With r²SCAN, we obtain for rhombohedral NiMn2TiSc4 (R-3m) a volume per atom of 18.6 Å^3/atom.